Computed values

rev-vdW-DF2 predicts that cyclo[CH2CH2CH2CH2CH2CH2CH2CH](ads) on Rh(111) has a minimum bond length from adsorbed-species carbon to surface rhodium of 2.12 Å and a maximum C-C bond length within the adsorbate of 1.54 Å.
rev-vdW-DF2 gives Rh(acac)3 adsorbed on Al/Rh-terminated RhAl(110) (acac: acetylacetonate) a minimum bond length from adsorbed-species carbon to surface rhodium of 2.19 Å, a minimum bond length from adsorbed-species oxygen to surface aluminum of 1.87 Å, a maximum C-C bond length within the adsorbate of 1.53 Å, a maximum Rh-O bond length within the adsorbate of 2.08 Å and a maximum C-O bond length within the adsorbate of 1.44 Å.